Simulation summary

crystal & system & functional & remark & result \\
\hline
MnSeTe & 2D form, two layers, turned 180°, Se over Se & LDA & - & DOS within ~0.2 eV of EF 0.598 states/eV per atom; spin polarisation of the electronic states near the Fermi level -17.58 %; maximum site-projected spin moment 2.911 μB \\
Mn2Ga2Se5 & sheet & r2SCAN+rVV10 & not the ground state & DOS within ~0.2 eV of EF 0.053 states/eV per atom; maximum site-projected spin moment 4.524 μB \\
InSb2Se & 2D form & optB86b-vdW & - & DOS within ~0.2 eV of EF 0.600 states/eV per atom \\
PbSnSe2 & sheet, two layers, turned 180°, Pb over a deeper Se & r2SCAN & - & DOS within ~0.2 eV of EF 0.282 states/eV per atom \\
ZnSnS2 & 2D form, two layers, turned 180°, S over S & r2SCAN & - & DOS within ~0.2 eV of EF 0.204 states/eV per atom \\
BiHfTe & 2D form, two layers, parallel, Te over Hf & N12-SX & - & DOS within ~0.2 eV of EF 0.356 states/eV per atom \\
Ni2AsSe2 & sheet & HSE06+D3(BJ) & - & DOS within ~0.2 eV of EF 0.273 states/eV per atom \\
TaS2 & 2D form, two layers, turned 180°, S over Ta & r2SCAN & - & DOS within ~0.2 eV of EF 0.766 states/eV per atom \\